DFT results

compound	symmetry	system	theory	⁶⁹Ga nuclear quadrupole coupling eQV_zz/h [MHz]	η	site spin magnetisation (Voronoi-cell integration) [electrons]	site-projected net spin of s character (PAW sphere) [electrons]	p-projected spin magnetization within the atom's PAW sphere [electrons]	d-projected spin magnetization within the atom's PAW sphere [electrons]
wurtzite GaN	P63mc	Al on Ga's site next to interstitial N, charge 0, spin 1/2, about C1 symmetry, nucleus: Ga with 4 N at 1.89 to 1.94 Å, 2.78 Å from the atom with the most spin	DFT-HSE06	14.8	0.84	0.019	0.005	0.015	0.007